Within MACE-MPA-0 (machine-learned potential), MgCdHf2O6 [#38] is found to have a volume per atom of 12.0 Å^3/atom.